| Formula | Symmetry | Case | Functional | Remark | Specific surface energy [J m⁻²] |
|---|---|---|---|---|---|
| AgZn2BO4(100) | I-42m, No. 121 | 11.8-Å-thick slab | LDA | doubtful: it includes the strain energy of another functional's geometry | 1.81 |
| ZrTiSi | I4/mmm | (001) surface, 7.3 Å film | PET-OMAD-S (machine-learned potential) | - | 1.53 |
| SrNi3Ge2(10-10) | P6_3/mmc, No. 194 | 10.4-Å-thick slab | SevenNet-0 (machine-learned potential) | - | 1.29 |
| Nb4B2SnS(11-20) | P-6m2, No. 187 | 4.9-Å-thick slab | PET-MAD-S 1.6 (machine-learned potential) | - | 2.47 |